Computed values

* trigonal WMoS3Se (P3m1), neutral W_Mo, 24-atom cell, from the pure elements: LDA (remark: doubtful: it includes the strain energy of another functional's geometry) formation energy 0.2 eV
* Nb2CP MAX phase, neutral V_P, 32-atom cell, from the pure elements: SCAN (remark: doubtful: it includes the strain energy of another functional's geometry) formation energy 2.4 eV
* orthorhombic MgZnO2 (Pmn21), neutral V_Mg, under +0.8% of biaxial strain in the (001) plane ({0001} on the underlying hexagonal axes), 32-atom cell, from the pure elements: PET-OMat-S (machine-learned potential) formation energy 8.0 eV
* rhombohedral Hf5CN4 (R-3m), neutral B_i, 30-atom cell, from the pure elements: GGA-PBE formation energy 4.0 eV
* tetragonal TiZrN2 (P4/mmm), neutral V_N (next to 2 Ti and 4 Zr), 32-atom cell, from the pure elements: GGA-PBEsol formation energy 3.3 eV
* orthorhombic Mo2SSe3 (Imm2), neutral V_Mo (next to 2 S and 4 Se), 24-atom cell, from the pure elements: r²SCAN+D3(BJ) formation energy 6.1 eV
* rhombohedral HfTiBN (R3m), neutral V_B, 28-atom cell, from the pure elements: PET-OMat-S (machine-learned potential) formation energy 0.2 eV
* hcp Tl, neutral B_i, under -1% of biaxial strain in the (0001) plane, 36-atom cell, from the pure elements: MACE-MPA-0 (machine-learned potential) formation energy 2.8 eV
* tetragonal LiSb (P4/mmm), neutral Sb_i, 32-atom cell, Li-rich: rSCAN (remark: doubtful: it includes the strain energy of another functional's geometry) formation energy 2.9 eV
* tetragonal ZrCuSiP (P4/nmm), neutral V_Si, 32-atom cell, from the pure elements: GGA-PBEsol formation energy 2.1 eV
* In2SeS, neutral V_In (next to 1 In and 3 S) in a sheet, 36-atom cell, from the pure elements: r²SCAN (remark: doubtful: it includes the strain energy of another functional's geometry) formation energy 3.8 eV
* trigonal HfNbN2 (P-3m1), neutral V_N (next to 6 Hf), 32-atom cell, from the pure elements: MACE-MPA-0 (machine-learned potential) formation energy 3.0 eV
* zinc-blende GaP (F-43m), neutral P vacancy, 32-atom cell, P-rich: revPBE (remark: doubtful: it includes the strain energy of another functional's geometry) formation energy 3.3 eV
* cubic CuCr2Se4 (Fd-3m), neutral N_i, 28-atom cell, from the pure elements: LDA formation energy 1.6 eV
* rhombohedral In (R-3m), neutral V_In, 27-atom cell, from the pure elements: r²SCAN (remark: doubtful) formation energy 0.3 eV; vs lab value: In (I4/mmm): vacancy formation energy 0.54 eV (positron annihilation angular correlation)
* orthorhombic HfSnSi2O8 (Cmm2), neutral V_O (site 3 of 4), 24-atom cell, from the pure elements: GGA-PBE formation energy 4.3 eV